C4Nb5Mo3 [Cm] / DFT-r2SCAN / mean atomic volume: 13 Å³/atom